Crystal	Space group	System	Method	Remark	Result	experiment
Al2B2N3Sb	Amm2	at 8 GPa	GGA-PBEsol	-	volume per atom 12.9 Å³ per atom	-
AgAuSe	Cmcm	on the lattice of AgAuS	r2SCAN0	doubtful: the k-mesh, or the interpolation on it, may be too coarse	calculated bandgap 1.27 eV	-
ordered Mg₀.₅Zn₀.₅O	P4/mmm, #123	-	GGA-PBE	-	volume per atom 9.9 Å³ per atom	-
Ga₆Se₅S	Cm, #8	-	PET-OMat-S+D3(BJ) (machine-learned potential)	-	E_f -0.58 eV/atom	-
ordered Ga₀.₈Al₀.₂P₀.₄Sb₀.₆	R3m, #160	-	PET-OMat-S (machine-learned potential)	without LO-TO splitting	highest-frequency Γ mode without LO–TO splitting 411 cm^-1	-
Sc₂AgCuCl₈	P4̄, #81	-	GGA-PBEsol	-	volume per atom 27.6 Å³ per atom	-
HfZrNb2O8	Pmm2	-	GGA-PBEsol	-	density 7.607 g/cc; average nearest-neighbor distance 2.051 Å; unit cell dimension a 3.547 Å; b-axis lattice constant 3.547 Å; cell length c 10.12 Å; average distance from the Nb site to its 4 nearest neighbors 2.040 Å	-
PdCo	R3̄m, #166	(0001) in-plane biaxial strain of -1.5%	GGA-PBEsol	not the ground state	magnetic moment per atom 0.00 μB per atom	unstrained PdCo (phase not stated): saturation moment per atom 1.16 μB
ordered InP₀.₈As₀.₂	R3m, #160	-	PET-MAD-S 1.6 (machine-learned potential)	-	minimum optical phonon frequency ω_min at the Γ point (imaginary modes negative) 35.02 cm^-1	-
AlB₆P₇	Fmm2, #42	-	vdW-DF	-	calculated bandgap 0.00 eV	-
Al₃PSb₂	P3m1, #156	-	PBEsol+D3(BJ)	doubtful: it includes the strain energy of another functional's geometry	E_f -0.12 eV/atom	-
WGe₂ (tungsten digermanide)	I4/mmm, #139	+1.5% uniaxial deformation along [001]	GGA-PBEsol	-	volume per atom 15.1 Å³ per atom	-